We ran HSE on a (110) film of CaScAu4 (about 10 Å thick) and found that its calculated band gap is 0.00 eV.
We ran HSE12s on a (110) film of CaMgAuIn (about 12 Å thick (on the ordered crystal's own axes), with Al for the outermost In) and found that its calculated band gap is 0.00 eV.
When FePt₃Ni₂ (P-1, no. 2) is calculated with HSE, the calculated band gap is 0.00 eV.
We ran HSE on a thin film exposing the (11-20) face of CaNiSi₂ (~8 Å thick, indexed on the ordered crystal's axes, outermost Ca replaced by Ba) and found that its calculated band gap is 0.00 eV.
We ran r²SCAN on Nb₃Mo (P4/mmm, no. 123) and found that its calculated band gap is 0.00 eV.
When the (001) surface plane of KAs (P2₁2₁2₁, no. 19) (thickness t = 5.8 Å) is calculated with HSE, the calculated band gap is 1.33 eV.
We ran HSE on the (100) surface of Au2Cu8Ge (C2/m) (12.6 Å film) and found that its calculated band gap is 0.00 eV.
We ran r²SCAN+rVV10 on the (10-10) surface plane of Ni₅Si (P-62m, no. 189) (thickness t = 11.0 Å) and found that its calculated band gap is 0.00 eV.